rev-vdW-DF2 predicts that Ta(cyclo[CCHCHCHCH])(CO)4 adsorbed on N-terminated ε-TaN(10-11) (remark: an adsorbate's ring lies on the surface, and has nearly left its metal; some starts fell apart, so it may be short-lived) has a length of the longest C-O bond within the adsorbed species of 1.36 Å.
rev-vdW-DF2 predicts that Co(CO)4 adsorbed on Si-terminated CoSi2(111) precovered with 5.4 I per nm² (1.12 nm² cell) has a length of the longest C-O bond within the adsorbed species of 1.28 Å.